First-principles data

Within PET-OMat-S (machine-learned potential), tetragonal TaMnCoRh intermetallic in I-4m2, #119 (remark: doubtful: it relaxed to a cell whose proportions differ from the given one's by over 8%) is found to have an incompressibility of 185 GPa. Within GGA-PBEsol, orthorhombic La2ZrSn2 intermetallic in Immm, #71 is found to have an incompressibility of 66 GPa. orthorhombic Mg3AlSn4 intermetallic in Pmmm, #47 was studied in PET-MAD-S 1.6 (machine-learned potential), where its incompressibility equals 46 GPa. tetragonal In4NPAs2 in P-4m2, #115 was studied in GGA-PBEsol, where its incompressibility equals 70 GPa. Within r²SCAN, rhombohedral strontium titanium fluoride SrTiF6 in R-3m, #166 is found to have an incompressibility of 68 GPa. Within PET-MAD-S 1.6 (machine-learned potential), trigonal VMoSiC3 in P3m1, #156 is found to have an incompressibility of 212 GPa. Within PET-OMat-S (machine-learned potential), rhombohedral zinc nitride Zn3N2 in R-3c, #167 is found to have an incompressibility of 134 GPa. Within PET-OMat-S (machine-learned potential), hexagonal NiSe in P63/mmc, #194 is found to have an incompressibility of 110 GPa. Within PET-OMat-S (machine-learned potential), Ti6CrOsRu4 in Immm is found to have an incompressibility of 199 GPa. Within PET-OMAD-S (machine-learned potential), orthorhombic Ga4AlP3As2 in Imm2, #44 is found to have an incompressibility of 73 GPa. Within PET-OMat-S (machine-learned potential), tetragonal Hf6VCrMn8 intermetallic in I4/mmm, #139 (fixed Ti6VCrMn8 cell) is found to have an incompressibility of 289 GPa. Within HSE, tetragonal LaPd2Zn2 intermetallic in I4/mmm, #139 is found to have an incompressibility of 90 GPa. tetragonal BaPtPb3 intermetallic in I4mm, #107 was studied in HSE, where its incompressibility equals 54 GPa. rhombohedral lithium bismuth oxide LiBiO3 in R3c, #161 was studied in MACE-MPA-0 (machine-learned potential), where its incompressibility equals 80 GPa. Within r²SCAN, trigonal nickel iridium silicide NiIr2Si2 in P-3m1, #164 is found to have an incompressibility of 231 GPa. Within BEEF-vdW, hexagonal SrCaNI in P63mc, #186 is found to have an incompressibility of 44 GPa. Within r²SCAN, orthorhombic ordered K0.25Rb0.75I in Cmmm, #65 is found to have an incompressibility of 11 GPa. Within GGA-PBEsol, rhombohedral Ru2CoAl4 intermetallic in R-3m, #166 is found to have an incompressibility of 167 GPa. Within PET-OMAD-S (machine-learned potential), tetragonal Pb2HgSSe2 in I4mm, #107 is found to have an incompressibility of 54 GPa. Within r²SCAN, 9R-ZnS in R3m is found to have an incompressibility of 78 GPa. Experiment gives ZnS (zincblende, F-43m) a bulk modulus of 75 GPa. orthorhombic Nb11V intermetallic in Cmmm, #65 was studied in r²SCAN, where its incompressibility equals 175 GPa. Within PET-OMat-S (machine-learned potential), orthorhombic barium palladium germanide BaPd3Ge in Imma, #74 is found to have an incompressibility of 75 GPa. Within GGA-PBEsol, tetragonal Sc2FeAl4Ga2 intermetallic in I4/mmm, #139 (fixed Sc2FeAl4Si2 cell) is found to have an incompressibility of 111 GPa. Within PET-OMat-S (machine-learned potential), rhombohedral magnesium chromium vanadium selenide MgCr3VSe8 in R3m, #160 is found to have an incompressibility of 48 GPa.